Computed values

- TlBiTe2 (R-3m), on the r2SCAN+rVV10 structure: G0W0 from r2SCAN theoretical least direct gap 0.78 eV